Simulation summary

We ran SCAN on AlO₄ScZn (R3m) (remark: doubtful) and found that its hole mass (harmonic mean over directions) is 1.780 m_e. When Ag₂Cl₆LiSc (Fm3̄m) is calculated with DFT-r2SCAN, the hole mass (harmonic mean over directions) is 1.369 m_e. We ran DFT-PBEsol on Ag₅PS₄ (Cmc2₁) and found that its hole mass (harmonic mean over directions) is 0.715 m_e. We ran DFT-r2SCAN on GeO₈Si₂Ti (P3m1) (remark: doubtful) and found that its hole mass (harmonic mean over directions) is 1.899 m_e. When MgZnSn2O6 (R3) is calculated with DFT-r2SCAN, the hole mass (harmonic mean over directions) is 2.089 m_e. We ran DFT-PBE on SnSi6C7 (R3m) (at 2 GPa) and found that its hole mass (harmonic mean over directions) is 0.622 m_e. We ran DFT-PBEsol on AsBGaSb (R3m) and found that its hole mass (harmonic mean over directions) is 0.148 m_e. We ran PBE+D3(BJ) on MoSeTe (P6̄m2) (+1% biaxial strain in the (0001) plane) and found that its hole mass (harmonic mean over directions) is 0.988 m_e, its energy relative to the unstrained cell is 2.299 meV/atom and its mean in-plane stress, positive in tension is 1.828 GPa. When calcite (calcium carbonate) (+0.75% shear strain between [1-100] and [0001]) is calculated with WC (remark: doubtful), the hole mass (harmonic mean over directions) is 2.381 m_e. When a sheet of SSeZr (+1% biaxial strain in its plane) is calculated with optB88-vdW, the hole mass (harmonic mean over directions) is 0.219 m_e, the energy relative to the unstrained cell is 2.068 meV/atom and the mean in-plane stress, positive in tension is 0.834 N/m. When AlGeO₈SiTa (I4̄m2) (-0.5% biaxial strain in the (001) plane) is calculated with DFT-r2SCAN (remark: doubtful), the hole mass (harmonic mean over directions) is 1.437 m_e. When BaHf₂O₆Sr (P4/mmm) is calculated with rev-vdW-DF2 (remark: doubtful), the hole mass (harmonic mean over directions) is 1.159 m_e. When SbScSe₂Te (R3m) (+0.75% uniaxial strain along [1-100]) is calculated with r2SCAN+rVV10, the hole mass (harmonic mean over directions) is 0.287 m_e, the energy relative to the unstrained cell is 0.317 meV/atom and the uniaxial stress, positive in tension is 0.521 GPa. When CaO₆PbSn₂ (Pmm2) is calculated with DFT-PBEsol (remark: doubtful), the hole mass (harmonic mean over directions) is 1.944 m_e. When CaNaSb (P4/nmm) is calculated with DFT-PBEsol, the hole mass (harmonic mean over directions) is 1.815 m_e, the elastic constant C11 is 36.92 GPa, the elastic constant C12 is 3.30 GPa, the elastic constant C13 is 15.88 GPa and the elastic constant C33 is 40.17 GPa. When orthorhombic zinc silicon nitride (Pna2₁) (+1% uniaxial strain along [100]) is calculated with r2SCAN+rVV10, the hole mass (harmonic mean over directions) is 1.146 m_e. We ran DFT-r2SCAN on Sc2InBN4 (P2/m) and found that its hole mass (harmonic mean over directions) is 0.680 m_e. We ran MS2 on MoO₆W (Pmm2) (+1.5% uniaxial strain along [001]) (remark: doubtful) and found that its hole mass (harmonic mean over directions) is 1.635 m_e. We ran DFT-PBEsol on Ba₃O₉SnTi₂ (P4/mmm) (remark: doubtful) and found that its hole mass (harmonic mean over directions) is 1.329 m_e. When Ga₂InP₃ (P3m1) (at 8 GPa) is calculated with DFT-PBEsol, the hole mass (harmonic mean over directions) is 0.231 m_e. We ran DFT-PBE on rhombohedral BaTiO3 (R3m) (+1.6% biaxial strain in the (10-10) plane) (remark: doubtful) and found that its hole mass (harmonic mean over directions) is 1.488 m_e. When LaOPZn (P4/nmm) (-0.5% biaxial strain in the (100) plane) is calculated with DFT-r2SCAN, the hole mass (harmonic mean over directions) is 0.434 m_e, the energy relative to the unstrained cell is 0.548 meV/atom and the mean in-plane stress, positive in tension is -0.867 GPa. We ran optB88-vdW on GeBi2Sb2Te7 (P3m1) and found that its hole mass (harmonic mean over directions) is 0.099 m_e. We ran PBE+D4 on BrINa₆O₂ (P4/mmm) (+1% biaxial strain in the (100) plane, other dimensions held) and found that its hole mass (harmonic mean over directions) is 1.389 m_e.